PET-OMAD-S (machine-learned potential) gives In₂CuAsTe₂ (space group I-4m2, No. 119) a single-crystal elastic constant C44 of 28.17 GPa, a VRH Poisson's ratio of 0.323, a longitudinal sound speed in the polycrystalline material of 3.613 km/s, an isotropic aggregate VS of 1.849 km/s and an elastic Debye temperature θD of 200.1 K. DFT-LDA gives LiBeP (space group F-43m) a single-crystal elastic constant C44 of 60.97 GPa, a VRH Poisson's ratio of 0.197, a longitudinal sound speed in the polycrystalline material of 8.969 km/s, an isotropic aggregate VS of 5.509 km/s and an elastic Debye temperature θD of 781.9 K. PET-OMAD-S+D3(BJ) (machine-learned potential) gives Al₅As₃Sb₂ (space group I-4m2, No. 119) a single-crystal elastic constant C44 of 42.32 GPa, a VRH Poisson's ratio of 0.289, an estimated Vickers hardness (empirical correlation) of 4.731 GPa, a longitudinal sound speed in the polycrystalline material of 5.082 km/s, an isotropic aggregate VS of 2.768 km/s and an elastic Debye temperature θD of 316.5 K. MACE-MPA-0 (machine-learned potential) gives NiLaP (space group I4₁md, No. 109) a single-crystal elastic constant C44 of 51.99 GPa, a VRH Poisson's ratio of 0.284, a longitudinal sound speed in the polycrystalline material of 5.117 km/s, an isotropic aggregate VS of 2.810 km/s and an elastic Debye temperature θD of 348.9 K.